[optPBE-vdW] Zr2ZnGa (P4/mmm, No. 123): mean density of states in a window of roughly ±0.2 eV centred on EF = 0.802 states/eV per atom, avg. Fermi velocity vF = 3.349 10⁵ m/s
[LDA] CsCo2P2 (I4/mmm, No. 139), -1.6% [001] uniaxial strain: mean density of states in a window of roughly ±0.2 eV centred on EF = 0.548 states/eV per atom